According to r2SCAN+rVV10, a-Al2O3–SiO2 (40.8 mol% Al2O3, 59.2 mol% SiO2) (remark: a learned potential made the glass; this method failed its lab check; its conductivities tend to be low) has a κAF(600 K) of 1.36 W/m·K.